With rev-vdW-DF2//r²SCAN+rVV10, we obtain for the reaction N-H* + SiH(NMe2)3 → N-SiH(NMe2)2* + HNMe2 (first ligand exchange) on α-cristobalite SiO2(101) with 4.9 NH2 per nm² (1.63 nm² cell) (remark: not checked against measurements; the surface is metastable, as it has a lower form) a binding energy of the reactant to the surface (negative if bound) of -0.77 eV, an energy of reaction ΔE_r (reactants and products both separated) of -0.29 eV, an E(separated products) − E(separated reactants) at the best site found of -0.44 eV, an energy of reaction with all products still adsorbed, relative to the isolated reactants of -0.74 eV and a ΔE_des (gaseous product) of 0.44 eV.